Computed values

Within HSE06 hybrid DFT, tetragonal Ta₄WRe [P4/mmm] is found to have a D(E) averaged from about 0.2 eV below to about 0.2 eV above EF of 0.544 states/eV per atom.

tetragonal Au₂CuSbSe₄ [I4̄2m] (at 1.5 GPa) was studied in AM05, where its D(E) averaged from about 0.2 eV below to about 0.2 eV above EF equals 0.455 states/eV per atom.

tetragonal Cd₃Cu [P4/mmm] was studied in MS0 (remark: doubtful), where its D(E) averaged from about 0.2 eV below to about 0.2 eV above EF equals 0.311 states/eV per atom and its average vF equals 10.62 10⁵ m/s.

tetragonal Ti₂WPd [P4/mmm] was studied in DFT-LDA, where its D(E) averaged from about 0.2 eV below to about 0.2 eV above EF equals 0.681 states/eV per atom and its average vF equals 3.624 10⁵ m/s.

Within DFT (PBEsol), WMoAl2 [Pmmm] is found to have a D(E) averaged from about 0.2 eV below to about 0.2 eV above EF of 0.628 states/eV per atom.

Within r2SCAN meta-GGA, tetragonal Nb₅Mo₃ [P4/mmm] (-1% biaxial strain in the (100) plane) is found to have a D(E) averaged from about 0.2 eV below to about 0.2 eV above EF of 0.744 states/eV per atom, an E_strain of 4.477 meV per atom and an average in-plane stress (tensile positive) of -4.268 GPa.

Ta2NbIr [Fm-3m] was studied in WC, where its D(E) averaged from about 0.2 eV below to about 0.2 eV above EF equals 0.443 states/eV per atom and its average vF equals 3.574 10⁵ m/s.

cubic NiAgIn [F4̄3m] was studied in WC, where its D(E) averaged from about 0.2 eV below to about 0.2 eV above EF equals 0.527 states/eV per atom and its average vF equals 7.382 10⁵ m/s.

monoclinic Zr₂TiPtSi₄ [Pm] was studied in HSE06 hybrid DFT (remark: doubtful: the average over energy may be far from the value at the Fermi level itself, and can even change the other way), where its D(E) averaged from about 0.2 eV below to about 0.2 eV above EF equals 0.258 states/eV per atom.

Within HSE06 hybrid DFT, tetragonal MgLa₂Y [P4mm] is found to have a D(E) averaged from about 0.2 eV below to about 0.2 eV above EF of 1.035 states/eV per atom and an average vF of 2.841 10⁵ m/s.

Within SCAN, MgAgCu2 [P4/mmm] is found to have a D(E) averaged from about 0.2 eV below to about 0.2 eV above EF of 0.291 states/eV per atom and an average vF of 11.12 10⁵ m/s.

Within DFT (PBEsol), Heusler Co₂MnSb [Fm3̄m] (at 1.5 GPa) is found to have a D(E) averaged from about 0.2 eV below to about 0.2 eV above EF of 0.783 states/eV per atom, an average vF of 2.614 10⁵ m/s, a spin polarization near the Fermi level of -44.63 % and a largest local magnetic moment (spin contribution) of 3.394 μ_B.

Within rSCAN, cubic ZrIr₂Zn [Fm3̄m] is found to have a D(E) averaged from about 0.2 eV below to about 0.2 eV above EF of 0.108 states/eV per atom.

Within r2SCAN meta-GGA, rhombohedral AlB [R3̄m] (on the lattice of MgB) is found to have a D(E) averaged from about 0.2 eV below to about 0.2 eV above EF of 0.208 states/eV per atom and an average vF of 13.18 10⁵ m/s.

hexagonal Sr₂CuGa₃ [P6̄m2] was studied in HSE06 hybrid DFT, where its D(E) averaged from about 0.2 eV below to about 0.2 eV above EF equals 0.577 states/eV per atom.

Within HSE06+D3(BJ), rhombohedral La₂IrNi [R3m] is found to have a D(E) averaged from about 0.2 eV below to about 0.2 eV above EF of 0.725 states/eV per atom.

tetragonal ZrPd₂Zn₃ [P4mm] (on the lattice of TiPd2Zn3) was studied in rVV10, where its D(E) averaged from about 0.2 eV below to about 0.2 eV above EF equals 0.609 states/eV per atom.

Ca4PdZn [P4/mmm] was studied in DFT-LDA, where its D(E) averaged from about 0.2 eV below to about 0.2 eV above EF equals 0.691 states/eV per atom.

cubic Ra₂ZnSO₆ [Fm3̄m] was studied in DFT (PBEsol), where its D(E) averaged from about 0.2 eV below to about 0.2 eV above EF equals 0.453 states/eV per atom.

MgIr2Sn2 [P-3m1] (-0.75% biaxial strain in the (11-20) plane) was studied in r²SCAN+rVV10, where its D(E) averaged from about 0.2 eV below to about 0.2 eV above EF equals 0.378 states/eV per atom.

Within WC, Sc2C [I41/amd] (on the lattice of Sc2O) is found to have a D(E) averaged from about 0.2 eV below to about 0.2 eV above EF of 0.804 states/eV per atom.

rhombohedral PdGaO₂ [R3̄m] was studied in r2SCAN meta-GGA, where its D(E) averaged from about 0.2 eV below to about 0.2 eV above EF equals 0.113 states/eV per atom, its polarization-averaged intraband plasma energy equals 3.898 eV, its ωp (basal plane) equals 4.714 eV, its bare c-axis plasma frequency ωp,c equals 1.067 eV, its product of resistivity and electron mean free path, averaged over directions equals 24.55 10⁻¹⁶ Ω m² and its (ρλ)_ab equals 16.79 10⁻¹⁶ Ω m².

Within SCAN, monoclinic Zr₂VTiSi₄ [Pm] is found to have a D(E) averaged from about 0.2 eV below to about 0.2 eV above EF of 0.462 states/eV per atom.

hexagonal W₄TiC₅ [P6̄m2] was studied in r²SCAN-L, where its D(E) averaged from about 0.2 eV below to about 0.2 eV above EF equals 0.311 states/eV per atom, its spin polarization near the Fermi level equals 29.84 % and its largest local magnetic moment (spin contribution) equals 0.435 μ_B.